DFT results

demicheleite-(Br) (BiBrS), lead substitutional on bismuth (Pb_{Bi}), site fraction 1/8 / r2SCAN+rVV10 (remark: doubtful: it includes the strain energy of another functional's geometry) / ΔE_sub 0.86 eV
NZr [No. 194], boron substitutional on nitrogen (B_{N}), +0.8% (0001) epitaxial strain, dopant fraction 1/18 / GGA-PBEsol / ΔE_sub 3.27 eV